## Fe2VSi (Fm-3m), (111) surface, ending in Fe over Si
r²SCAN results
E$_{vac}$ − E$_F$: 3.44 eV

## Au2HfIn (Fm-3m), (100) surface, ending in half a plane of Au over HfIn
r²SCAN results
E$_{vac}$ − E$_F$: 4.53 eV

## Ti3CrC2As2 (P3m1), (0001) surface, ending in As over Ti
r²SCAN results
E$_{vac}$ − E$_F$: 5.36 eV

## tetragonal Ru$_3$V$_2$Zn(101) surface (P4/mmm), top layer VRu, then RuZn
r²SCAN results
E$_{vac}$ − E$_F$: 3.95 eV